Computed values

zero-bias junction of w-Al₀.₆₇Sc₀.₃₃N(0001) with Ti-terminated TiN(111) on both sides, 8 cation planes thick, ordered alloy with zigzag chains of the rarer cation, rock-salt TiN strained to fit the film, single domain, with Mg in place of all the outermost cations at its top interface, polarized toward the top interface, at the interface that the polarization points toward / r2SCAN+rVV10 (remark: not checked against measurements; the electrode is strained by up to 5.6%; an interface reacted; the film reconstructed here) / areal density of contacts from the film's N to the electrode's Ti 32.6 per nm² / shortest length of contacts from the film's N to the electrode's Ti 1.95 Å / mean length of contacts from the film's N to the electrode's Ti 2.00 Å / areal density of contacts from the film's Mg to the electrode's Ti 32.6 per nm² / shortest length of contacts from the film's Mg to the electrode's Ti 2.92 Å / mean length of contacts from the film's Mg to the electrode's Ti 3.04 Å